α-cristobalite SiO2(101) terminated by 4.9 non-geminal single silanol groups per nm², reaction O-Mn(C5H5)* + H2O → O-Mn(OH)* + CpH (co-reactant's ligand exchange; following O-H* + MnCp2 → O-Mn(C5H5)* + CpH; the grafted Mn is bonded to one O and one OH of the surface), 1.63 nm² slab cell by ωB97M-V//r2SCAN+rVV10 (remark: r2SCAN+rVV10 missed its lab check on barriers; a lower path may exist; the reference surface isn't in its lowest form; the reference surface relaxed to a lower form) => activation energy from the adsorbed state 0.86 eV, apparent activation energy (TS relative to the separated reactants) 0.11 eV, Ea,rev (from adsorbed products) 0.63 eV, energetic span δE, max(Ej − Ei) with state j after state i, desorption included 0.95 eV